{"compound": "PbCdTe2", "space_group": "R-3m", "system": "+2.4% uniaxial strain along [0001]", "method": "r²SCAN", "average strain perpendicular to the loading direction [%]": -0.758}
{"compound": "1T-HfS2", "system": "+2% uniaxial strain along [1-100]", "method": "PBE+D3(BJ)", "average strain perpendicular to the loading direction [%]": -0.333}
{"compound": "CdZnTe2", "space_group": "P-4m2", "system": "+0.8% uniaxial strain along [001]", "method": "PBE", "average strain perpendicular to the loading direction [%]": -0.296}
{"compound": "Cr2O3", "space_group": "R-3c", "system": "-2.25% uniaxial strain along [0001]", "method": "PBEsol", "average strain perpendicular to the loading direction [%]": 0.966}
{"compound": "SnSi5C6", "space_group": "P3m1", "system": "+2.4% uniaxial strain along [0001]", "method": "PBE", "average strain perpendicular to the loading direction [%]": -0.224}
{"compound": "MgScPtSi", "space_group": "P6_3mc", "system": "-1.5% uniaxial strain along [1-100]", "method": "PBEsol", "average strain perpendicular to the loading direction [%]": 0.476}
{"compound": "TiSiC2", "space_group": "P3m1", "system": "-0.8% uniaxial strain along [11-20]", "method": "PBEsol", "average strain perpendicular to the loading direction [%]": 0.200}
{"compound": "1T-SnSe2", "space_group": "P-3m1", "system": "+0.75% uniaxial strain along [11-20]", "method": "PBE+D3(BJ)", "average strain perpendicular to the loading direction [%]": -0.220}
{"compound": "stannite Cu2FeSnS4", "system": "+1.5% uniaxial strain along [110]", "method": "PBE", "average strain perpendicular to the loading direction [%]": -0.482}
{"compound": "CrFeGa2", "space_group": "P4/mmm", "system": "+2.4% uniaxial strain along [110]", "method": "PBE", "average strain perpendicular to the loading direction [%]": -0.602}
{"compound": "Mn3Fe3GaSi", "space_group": "R3m", "system": "+0.5% uniaxial strain along [0001]", "method": "PBE", "remark": "doubtful", "average strain perpendicular to the loading direction [%]": -0.085}
{"compound": "HfTe2", "space_group": "P-3m1", "system": "-3% uniaxial strain along [1-100]", "method": "PBE+D3(BJ)", "average strain perpendicular to the loading direction [%]": 0.610}
{"compound": "beta-Si3N4", "space_group": "P6_3/m", "system": "-0.8% uniaxial strain along [0001]", "method": "PBE", "average strain perpendicular to the loading direction [%]": 0.142}
{"compound": "CaMg2Bi2", "space_group": "P-3m1", "system": "+0.5% uniaxial strain along [1-100]", "method": "PBEsol", "average strain perpendicular to the loading direction [%]": -0.133}
{"compound": "Co3Pt2Pd", "space_group": "P4/mmm", "system": "-1.6% uniaxial strain along [110]", "method": "PBEsol", "average strain perpendicular to the loading direction [%]": 0.619}
{"compound": "HfSiC2", "space_group": "P6_3mc", "system": "+3% uniaxial strain along [11-20]", "method": "PBEsol", "average strain perpendicular to the loading direction [%]": -0.893}
{"compound": "Ga3AlAs4", "space_group": "R3m", "system": "-1% uniaxial strain along [1-100]", "method": "PBEsol", "average strain perpendicular to the loading direction [%]": 0.241}
{"compound": "YAlGa2N4", "space_group": "I-4", "system": "-0.8% uniaxial strain along [001]", "method": "r²SCAN", "average strain perpendicular to the loading direction [%]": 0.320}
{"compound": "LaRu3Si2", "space_group": "P6/mmm", "system": "+1.5% uniaxial strain along [0001]", "method": "PBE", "average strain perpendicular to the loading direction [%]": -0.582}
{"compound": "LaYO3", "space_group": "P3m1", "system": "-1.5% uniaxial strain along [1-100]", "method": "PBE", "average strain perpendicular to the loading direction [%]": 0.774}
{"compound": "ScTe", "space_group": "P63/mmc", "system": "+2% uniaxial strain along [0001]", "method": "r²SCAN", "average strain perpendicular to the loading direction [%]": -0.779}
{"compound": "Al2AsSb", "space_group": "P3m1", "system": "+2% uniaxial strain along [1-100]", "method": "LDA", "average strain perpendicular to the loading direction [%]": -0.492}
{"compound": "Zr4Nb2C3N3", "space_group": "P-3m1", "system": "+2.4% uniaxial strain along [11-20]", "method": "PBEsol", "average strain perpendicular to the loading direction [%]": -0.580}
{"compound": "InGaAsSb", "space_group": "R3m", "system": "-2% uniaxial strain along [0001]", "method": "PBEsol", "average strain perpendicular to the loading direction [%]": 0.558}
{"compound": "CoAg", "space_group": "P-6m2", "system": "-1.2% uniaxial strain along [1-100]", "method": "PBEsol", "average strain perpendicular to the loading direction [%]": 0.431}
{"compound": "MoB2", "space_group": "P6_3/mmc", "system": "+0.75% uniaxial strain along [1-100]", "method": "r²SCAN", "average strain perpendicular to the loading direction [%]": -0.134}
{"compound": "hcp Zn", "space_group": "P6_3/mmc", "system": "+1% uniaxial strain along [0001]", "method": "PBEsol", "average strain perpendicular to the loading direction [%]": -0.082}
{"compound": "BaY2Zr", "space_group": "P-6m2", "system": "+0.5% uniaxial strain along [1-100]", "method": "PBEsol", "average strain perpendicular to the loading direction [%]": -0.143}
{"compound": "MnCoNi6", "space_group": "P4/mmm", "system": "-1.5% uniaxial strain along [001]", "method": "PBE", "average strain perpendicular to the loading direction [%]": 0.555}
{"compound": "Ca3Zn6As3BiP2", "space_group": "P31m", "system": "-0.8% uniaxial strain along [11-20]", "method": "PBE", "average strain perpendicular to the loading direction [%]": 0.190}
{"compound": "WSSe", "space_group": "P-3m1", "system": "+1.5% uniaxial strain along [11-20]", "method": "PBE+D3(BJ)", "average strain perpendicular to the loading direction [%]": -0.258}
{"compound": "Hf2Zr4CB5", "space_group": "P3m1", "system": "-3% uniaxial strain along [0001]", "method": "PBEsol", "average strain perpendicular to the loading direction [%]": 1.040}